- bulk α-PbO2-type (Pbcn) GeO2: r2SCAN on r2SCAN+rVV10 geometries (remark: not checked against measurements) energy relative to the bulk rutile (P42/mnm) phase 108.8 meV per cation